- wurtzite ZnO [P63mc], As on O's site, charge -1: HSE06 distance from As to Zn (the 3 nearest Zn) 2.27 Å, stretching force constant between As and Zn (the 3 nearest Zn) 10.2 eV/Å², distance from As to Zn (the 4th nearest Zn) 2.29 Å, stretching force constant between As and Zn (the 4th nearest Zn) 9.0 eV/Å²